{"compound": "bare (111)-oriented nickel surface", "system": "Si atom (in SiH3; bonded to 3 H, and to 3 Ni of the surface) of the adsorbed product of the step SiH4 → SiH3* + H*, coverage 1.20 per nm²", "method": "r2SCAN+rVV10", "remark": "the product may have lower forms", "smallest bond length d(Si–H) [Å]": 1.48, "length of the longest silicon–hydrogen bond [Å]": 1.71, "minimum adsorbate–substrate bond length d(Si–Ni) [Å]": 2.18, "d_max(Si–Ni_surf) [Å]": 2.21, "height z (z = 0 at the top heavy atom of the adsorbate-free surface) [Å]": 1.7}
{"compound": "hydroxylated monoclinic HfO₂ (1̄11) facet with 2.3 terminal OH and 2.3 μ-OH groups per nm²", "system": "Si atom (in H3OSi; bonded to 2 H and O, and to 2 O of the surface) of the adsorbed product of the step O-SiH2(NEt2)* + H2O → O-SiH2(OH)* + HNEt2 (earlier: SiH2(NEt2)2 binds at O-H and loses NEt2 as HNEt2), coverage 0.76 per nm²", "method": "r2SCAN+rVV10", "remark": "the product may have lower forms", "smallest bond length d(Si–H) [Å]": 1.49, "length of the longest silicon–hydrogen bond [Å]": 1.65, "bond distance R(Si–O) [Å]": 1.75, "minimum adsorbate–substrate bond length d(Si–O) [Å]": 1.64, "d_max(Si–O_surf) [Å]": 1.76, "height z (z = 0 at the top heavy atom of the adsorbate-free surface) [Å]": 0.3}